Crystal  System  Functional  Remark  Potential energy gain after 0.8 fs [eV]  Potential energy gain after 5 fs [eV]  Potential energy gain after 9.2 fs [eV]  Potential energy gain after 13.5 fs [eV]  Potential energy gain after 18.1 fs [eV]  Potential energy gain after 22.9 fs [eV]
F-passivated 2×1 Si(100) surface with each dimer atom capped by a single F  one impact of a neutral 50 eV Ar atom, impinging normally, impact parameters 1.28 Å (F, 1.5 Å above the top) and 1.26 Å (Si, at the top), slab 0 K, depth below the host's uppermost atom, negative if above  r2SCAN molecular dynamics  one trajectory, not a mean  -0.01  0.10  1.11  5.13  6.73  4.58